Calculations on the 96 O atoms in amorphous gallium zinc oxide with an atomic Ga:Zn ratio of 2:1 (pristine, quenched model 2) with LAK on r2SCAN geometries (remark: such values missed their lab check; a learned potential made the glass) yield a mean absolute ¹⁷O NQCC (C_Q) over all O nuclei of 4.47 MHz, a ⟨abs(C_Q)⟩ of ¹⁷O over the 76 sites with 3 metal–O bonds each of 4.77 MHz and a ⟨abs(C_Q)⟩ of ¹⁷O over the 18 sites with 4 metal–O bonds each of 3.20 MHz. Calculations on the gas-phase dissociative ionization e⁻ + TiOI → TiI⁺ + O + 2 e⁻ with PBE0-D3(BJ)//ωB97X-D3(BJ) (remark: not checked against measurements) yield a 0 K thermochemical threshold energy of 13.68 eV. Calculations on the gas-phase electron-impact dissociative ionization e + SiCl2Br2 → SiCl2Br⁺ + Br + 2e with PBE0-D3(BJ)//ωB97X-D3(BJ) (remark: not checked against measurements) yield a 0 K thermochemical threshold energy of 11.63 eV. With r2SCAN meta-GGA, we obtain for F at the Σ3 (112)[1-10] symmetric tilt grain boundary in bcc Mo (substituting on the most compressed Mo site, one solute atom per 0.73 nm²) (remark: this method missed its lab check; the solute relaxes over 1 Å off that site) a ΔE_seg (bulk Mo substitutional reference, negative = exothermic segregation) of -0.15 eV. Calculations on a Zn atom (neighbours O at 1.94 and 2.05 Å; H at 1.63 Å; nearest metal Ga at 2.54 Å; 1.63 Å from the defect) at an O vacancy holding one H (charge 0; as H on metal; the missing O was bonded to 1 Ga and 3 Zn; nearest metals Zn at 1.7 Å, Zn at 2.0 Å, Ga at 2.2 Å, Zn at 2.7 Å and Ga at 3.3 Å) in amorphous gallium zinc oxide with an atomic Ga:Zn ratio of 1:1 with r2SCAN meta-GGA (remark: not checked against measurements; a learned potential made the glass; the isotropic part lacks core polarization; this form is never the stable one in HSE06) yield a ⁶⁷Zn isotropic hyperfine parameter A_iso of 155 MHz, a ⁶⁷Zn hyperfine principal value (smallest in magnitude) of 142 MHz, a zinc-67 principal hyperfine parameter A of intermediate magnitude of 144 MHz and a largest-magnitude ⁶⁷Zn A-tensor principal component of 179 MHz. Calculations on one Au atom on free-standing graphene with a single C vacancy, at 2% biaxial tension with r2SCAN+rVV10 (remark: not checked against measurements; leaving the opening costs more) yield a ΔE‡ for passage through the sheet, relative to the landing site of 1.97 eV. With TASK, we obtain for an O vacancy with added 2 H near the interface of monoclinic HfO2(001) on amorphous SiO2 (0.5 Å into the monoclinic HfO2 from interface 2) (remark: one site in one model; shallow levels aren't counted; the passivant doesn't stay bonded at the defect; a nearby site is lower; a lower state of another sort isn't counted; includes a wider rearrangement of the stack) a preferred charge state with EF at the top of the valence band of monoclinic HfO2 of 4 e and a stable charge with the Fermi level at the CBM of monoclinic HfO2 of 0.00 e. With HSE06 hybrid DFT, we obtain for an O vacancy near the interface of amorphous Al2O3 on amorphous In3GaZn2O8 (3.9 Å into the amorphous In3GaZn2O8 from interface 1, at a site bonded to 1 Ga + 2 In + 1 Zn) (remark: one site in one model; a metastable level; the glass itself may hold the carrier; not converged with the cell's size; a charge may be bound only by the small cell; this method missed its lab check) a trap energy ET − EV for the +1/0 transition, with respect to the a-In3GaZn2O8 valence band of 2.14 eV, a trap depth below the conduction band of amorphous In3GaZn2O8, +1/0 transition of 0.12 eV, a trap energy ET − EV for the +1/0 transition, with respect to the a-Al2O3 valence band of 2.00 eV and a trap depth below the conduction band of amorphous Al2O3, +1/0 transition of 3.44 eV. With r2SCAN-D4//ωB97X-D3(BJ), we obtain for dissociative ionization of gaseous CuBr by electron impact to form Cu⁺ + Br + 2 e⁻ (remark: not checked against measurements; includes a large, rough spin-orbit shift) a 0 K thermochemical threshold energy of 11.61 eV. With r2SCAN+rVV10, we obtain for one Xe atom in phosphorus-doped oxide (PSG) with 1 P per 8 Si (Si32P4O74 cell) (at the saddle point of the hop through one cell's limiting aperture, centered 2.83 Å from the closest atom of the undeformed glass, nearest contact Xe–O 3.06 Å) (remark: the glass is a bond-switching model; bonds of the glass change; the gas only turns or shifts at the saddle; counted from a lower form of the glass) a highest harmonic frequency from the guest-only partial Hessian of 120 cm-1 and a 2nd highest harmonic frequency of the guest (host atoms fixed) of 100 cm-1. Calculations on the gas-phase dissociative ionization e⁻ + NiBr2 → NiBr⁺ + Br + 2 e⁻ with ωB97M-V//ωB97X-D3(BJ) (remark: not checked against measurements; a ground state's spin is unsure) yield a 0 K thermochemical threshold energy of 12.02 eV. With ωB97M-V//ωB97X-D3(BJ), we obtain for gaseous W(CO)2 (name: dicarbonyltungsten) (remark: spin-contaminated) a ΔE for anion relaxation from the neutral equilibrium structure of -0.03 eV. Calculations on the aqueous equilibrium [MoO(OH)3(H2O)] + NH3 ⇌ [MoO(NH3)(OH)3(H2O)] with ωB97M-V/SMD//B3LYP-D4 with 12 explicit outer waters (remark: not checked against measurements, and ωB97M-V/SMD's mean absolute error on binding constants is 1.8 log units) yield a log10 equilibrium constant (25 °C) of 4.1 and a standard reaction free energy ΔG° at 25 °C of -23.2 kJ/mol. With r2SCAN meta-GGA, we obtain for F on O's site in amorphous In-Zn oxide (In:Zn = 1:5) (charge -1, as a fluoride ion, with two electrons trapped near it, with F bonded to Zn at 2.03 Å, Zn at 2.05 Å, Zn at 2.11 Å) (remark: a learned potential made the glass; in a larger cell the conduction band may take its electrons) a highest harmonic frequency from a partial Hessian of the defect atoms only of 372 cm-1 and a Bader charge on that F atom of -0.81 e. With LAK on r2SCAN geometries, we obtain for an In atom (bonded to 5 O; 3.97 Å from the defect) at an O vacancy (charge +2; the missing O was bonded to 3 Ga; nearest metals Ga at 1.9 Å, Ga at 1.9 Å, Ga at 2.4 Å, Zn at 2.7 Å and Zn at 3.1 Å) in a-In–Ga–Zn–O with cation ratio In:Ga:Zn = 1:3:2 (remark: such values missed their lab check, which had only other elements; a learned potential made the glass) a quadrupole coupling constant C_Q of ¹¹⁵In of -135 MHz. With HISS + transition-state theory with a kT/h prefactor, we obtain for vacant O site near the boundary between non-crystalline HfO2 and non-crystalline InGaZn4O7 (1.0 Å into the amorphous HfO2 from interface 1, total charge 0, reaction: the O vacancy + H2 → 2 H on its cations) (remark: one path at one site in one model; not checked against measurements) a log10(k_forward [s⁻¹]), ZPE included, at 125 °C of 10.5, a log10(k_forward [s⁻¹]), ZPE included, at 400 °C of 11.7, a zero-point-corrected log10 of the reverse reaction rate in s⁻¹ at 125 °C of -11.3 and a zero-point-corrected log10 of the reverse reaction rate in s⁻¹ at 400 °C of -1.2. With HSE06 on r2SCAN geometries, we obtain for a Zn atom (bonded to 4 O; 3.90 Å from the defect) at interstitial H (charge -1; as H on metal; nearest metals In at 1.9 Å, Zn at 2.0 Å, In at 2.0 Å, Ga at 3.2 Å and In at 3.5 Å) in a-In–Ga–Zn–O with cation ratio In:Ga:Zn = 4:1:1 (remark: such values missed their lab check; a learned potential made the glass; usually not the lowest form at this charge) a zinc-67 quadrupolar coupling C_Q of 47.4 MHz. Calculations on interstitial Cl in amorphous In-Ga oxide (In:Ga = 1:5) (Fermi level at the conduction band minimum, against ½Cl2) with HISS (remark: a learned potential made the glass; not checked against measurements) yield a std. dev. of formation energy over sites, q = -1 of 0.39 eV. With r2SCAN + a Boltzmann size-effect model, we obtain for rock-salt TiN (Fm-3m, #225) (monocrystalline with (110) top facet, current flow in the plane of that facet and normal to [1-10], zero surface specularity) (remark: not checked against measurements; its bulk resistivity comes from a calculation that missed its lab check) a ρ(295 K) of a square wire, w = h = 5 nm of 23.8 μΩ·cm, a ρ(295 K) of a square wire, w = h = 10 nm of 20.1 μΩ·cm and a ρ(295 K) of a square wire, w = h = 20 nm of 18.2 μΩ·cm. Calculations on tetragonal SnO2 (P42/mnm) with 6.25% of the Sn atoms replaced by Ce (1.7×10²¹ cm⁻³) (periodic neutral impurities, r2SCAN lattice of the undoped host, spin-orbit coupling neglected) with r2SCAN meta-GGA (remark: the same calculation in HSE06 missed its lab check) yield a calculated doped-minus-undoped band gap difference using the host-like band edges of 0.387 eV. With LC-ωPBE-D3(BJ)/SMD//B3LYP-D4, we obtain for the scission of the B–O bond in the borosilicate glass model cluster B(OH)F-OSi(OH)3 by aqueous HF2⁻ (extra explicit waters: 3, etchant: 1 M, mechanism: associative) (remark: this method missed its lab check; the change with temperature is unreliable) a lg(k/s⁻¹) per bond from Eyring theory at 80 °C and c(etchant) = 1 mol/L of 3.3. With ωB97M-V with measured sublimation enthalpies and rev-vdW-DF2's formation energy of the solid, we obtain for the reaction Pt(acac)2(g) + 3 SiH2I2(g) → PtSi(s) + 2 CH3C(O)CHCCH2(g) + 2 SiI2(g) + H2(g) + 2 H2O(g) + 2 HI(g) (acac: acetylacetonate) (remark: this method missed its lab check) an enthalpy of reaction at 298 K of 4.16 eV. With r2SCAN+rVV10, we obtain for the reaction [C4H4N]* + Hf(NMe2)4 → NMe2* + [C4H4N]Hf(NMe2)3 (Hf(NMe2)4 = tetrakis(dimethylamido)hafnium) at a full inhibitor layer of pyrrole (bound by pyrrole + OH* → C4H4N* + H2O; 3.3 per nm²) on amorphous HfO2 surface with an OH density of 6.7 nm⁻² (surface cell area 1.19 nm²) (remark: not checked against measurements; one patch of a glass that a learned potential made; other bonds change too) a net reaction energy with reactants and products at infinite separation of 0.15 eV. With rev-vdW-DF2//r2SCAN+rVV10, we obtain for the reaction Ni* + 2 Cl* + 2 Hhfac(g) → Ni(hfac)2(g) + 2 HCl(g) at the added Ni atom (originally bonded to 4 Cl) on NiCl2(10-14) with a single NiCl2 unit added (1.44 nm² supercell) (remark: r2SCAN+rVV10 missed its lab check on which materials etch; a structure isn't fully relaxed; another spin state is close in energy) an overall ΔE per removed atom of -0.02 eV. Calculations on CH3C(C)CHC(CH3)CH2O adsorbed on Ru(0001) with RPBE//rev-vdW-DF2 (remark: the same calculation in rev-vdW-DF2 missed its lab check) yield a ΔEf (vs. CH4(g), H2O(g), H2(g)) of 7.89 eV. With r2SCAN-D4//ωB97X-D3(BJ), we obtain for the gas-phase ion-pair formation e⁻ + Zn(iPr) → Zn⁺ + iPr⁻ + e⁻ (remark: not checked against measurements) a 0 K thermochemical threshold energy of 10.18 eV. With r2SCAN meta-GGA, we obtain for iron at an interstitial site (Fe_i) in ordered Ge0.25Si0.75 (P-4m2, #115) (ordered phase of the alloy) a nearest-neighbor Fe-Si distance (charge state +1) of 2.43 angstrom and a nearest-neighbor Fe-Si distance (charge state 0) of 2.36 angstrom. Calculations on P diffusion in the fcc Cu matrix, away from grain boundaries with RPBE (remark: the same calculation in r2SCAN missed its lab check) yield an Arrhenius activation energy for diffusion, including any point-defect formation term of 1.29 eV. Calculations on a Ga atom (neighbours O at 1.78, 1.84, 1.87 and 1.90 Å; nearest metal In at 2.98 Å; 2.31 Å from the defect) at interstitial H (charge +1; as a hydroxyl; nearest metals Ga at 2.3 Å, Zn at 2.6 Å, Zn at 2.8 Å, Ga at 3.3 Å and In at 3.5 Å) in amorphous InGaZnO4 with a low mass density of 5.24 g cm⁻³ with r2SCAN ΔSCF (remark: not checked against measurements; a learned potential made the glass; without the cell's charged background, about 0.2 eV higher per unit of positive charge) yield a Ga 2p XPS binding energy shift vs. the mean over Ga atoms in the defect-free film of 0.49 eV. Calculations on one impact of a neutral 6.8 eV Xe atom on clean (111)-oriented platinum surface (target at 0 K, bombarded at 30° to the normal, line of incidence 1.34 and 1.09 Å from two Pt atoms in the top surface plane, depth zero at the highest host atom, negative on the vacuum side) with r2SCAN molecular dynamics (remark: one trajectory, not a mean) yield a PE gain (t = 1.3 fs) of -0.06 eV, a PE gain (t = 24 fs) of -0.11 eV, a PE gain (t = 44.4 fs) of -0.11 eV, a PE gain (t = 64.9 fs) of 0.23 eV, a PE gain (t = 87.4 fs) of 2.80 eV and a PE gain (t = 93 fs) of 3.15 eV. Calculations on an O atom (bonded to 2 Ga and 1 Zn; 2.81 Å from the defect) at interstitial H (charge -1; as a hydroxyl; nearest metals Zn at 2.5 Å, Zn at 2.6 Å, Zn at 2.7 Å, Zn at 3.0 Å and Zn at 3.0 Å) in amorphous gallium zinc oxide with an atomic Ga:Zn ratio of 1:5 with LAK on r2SCAN geometries (remark: such values missed their lab check; a learned potential made the glass; it may ionize in a larger cell; metals trap two of the electrons, and in HSE06 such forms are almost never as stable as charge +1) yield a ¹⁷O C_Q of 5.06 MHz. Calculations on an isolated system of one neutral lithium atom and one neutral sodium atom (lowest electronic state found, head-on collision, vs. center-of-mass energy) with scalar-relativistic ωB97M-V (remark: not checked against measurements) yield a turning-point distance for a collision energy of 1 eV of 1.705 angstrom, a turning-point distance for a collision energy of 3 eV of 1.388 angstrom, a turning-point distance for a collision energy of 10 eV of 1.039 angstrom, a turning-point distance for a collision energy of 30 eV of 0.792 angstrom, a turning-point distance for a collision energy of 100 eV of 0.551 angstrom and a turning-point distance for a collision energy of 300 eV of 0.3319 angstrom.